DFT results

ordered In0.5Al0.5P (P-4m2), Sn_Al defect
functional: DFT (r2SCAN)
remark: this charge state isn't settled
d_min(Sn–P), q = 0: 2.59 Å
off-center displacement of Sn (charge state 0): 0.15 Å